formula & space group & method & remark & m_e* [m_0] \\
\hline
BeMg₃SeS₃ & Cm & r2SCAN+D3(BJ) & - & 0.31 \\
CsRbK₂Br₄ & P2/m & r²SCAN & - & 0.39 \\
Mg₄ZnO₅ & I4/m & GGA-PBEsol & - & 0.32 \\
TiSi₂C₃ & P3m1 & GGA-PBEsol & doubtful & 0.83 \\
CdAlAsTe & R3m & mBJ & - & 0.14 \\
PoAlGaSe₄ & I-4 & GGA-PBEsol & - & 0.23 \\
CsK₂LiCl₄ & Cmmm & HLE16 & - & 0.66 \\
MgAl₂Se₄ & I-42m & DFT-LDA & - & 0.18 \\
MgZn₃S₂Te₂ & Amm2 & GGA-PBEsol & - & 0.14 \\
BaZnOSe & P3m1 & GGA-PBEsol & - & 0.18 \\
Li₂SiF₆ & P-31m & GGA-PBEsol & - & 0.70 \\
CsKO₂ & C2/c & SCAN & - & 0.95 \\
HgCdSSe & P6₃mc & LMBJ & - & 0.13 \\
Cd2Mg2S3Se & Pmm2 & WC & - & 0.17 \\
InGaAl2Sb4 & Cm & AM05 & - & 0.03 \\
Cs3NaAu2AsP & Pm & r²SCAN & - & 0.44 \\